Computed values

According to RPBE//rev-vdW-DF2, N2O adsorbed on Ir(111) precovered with 2.9 CH2CHCH2 per nm² (1.03 nm² cell) (remark: the same calculation in rev-vdW-DF2 missed its lab check on clean surfaces) has a chemisorption or physisorption energy (negative if bound) of 0.27 eV and a ΔE_ads relative to the clean surface (positive = weaker adsorption) of 0.01 eV.
According to r2SCAN+rVV10//rev-vdW-DF2, H2* on CoSi2(111) (Si-terminated) with 9.9 Cl per nm² pre-adsorbed (surface cell area 1.12 nm²) (remark: the same calculation in rev-vdW-DF2 missed its lab check on clean surfaces; the surface itself rearranges; the layer rearranges into a lower form than its reference; may include a further rebuilding of the surface) has a chemisorption or physisorption energy (negative if bound) of -0.04 eV and a ΔE_ads relative to the clean surface (positive = weaker adsorption) of 0.00 eV.
According to ωB97M-V//r2SCAN+rVV10, OH on clean anatase TiO2(001) (molecular adsorption, coverage 0.78 nm⁻²) (remark: not checked against measurements; the real surface's reconstruction is left out; the surface is metastable, as it has a lower form; a bond of the surface opens) has an E_slab+ads − E_slab − E_ads,free of -2.22 eV.
At the r2SCAN+rVV10 level, SiH(NMe2)3 adsorbed on GaN(0001), with NH2 on three in four of the top Ga atoms and NH3 on the rest (coverage 0.95 per nm², intact) (remark: not checked against measurements; the slab has an unscreened polarization field) shows an E_slab+ads − E_slab − E_ads,free of -0.63 eV.
At the r2SCAN+rVV10//rev-vdW-DF2 level, Ru(dmpd)2 adsorbed on Ru(0001) (dmpd: 2,4-dimethylpentadienyl) (remark: the same calculation in rev-vdW-DF2 missed its lab check) shows a chemisorption or physisorption energy (negative if bound) of -1.95 eV.
According to r2SCAN+rVV10//rev-vdW-DF2, CH2NH adsorbed on the Al/Ru termination of RuAl(110) (remark: the same calculation in rev-vdW-DF2 missed its lab check; the slab's lower magnetic state isn't used) has a chemisorption or physisorption energy (negative if bound) of -2.19 eV and a formation energy w.r.t. CH4(g) + NH3(g) + H2(g) of 0.50 eV.
At the ωB97M-V//r2SCAN+rVV10 level, PH3 on β-Si3N4(0001) with 6.0 Cl and 6.0 NH per nm² (molecular adsorption, coverage 0.67 nm⁻²) (remark: not checked against measurements) shows an E_slab+ads − E_slab − E_ads,free of -0.18 eV.
According to RPBE//rev-vdW-DF2, N2O on CO-precovered Rh(111) (9.9 CO/nm²) (surface cell area 1.01 nm²) (remark: the same calculation in rev-vdW-DF2 missed its lab check on clean surfaces) has a chemisorption or physisorption energy (negative if bound) of 0.41 eV and a ΔE_ads relative to the clean surface (positive = weaker adsorption) of 0.18 eV.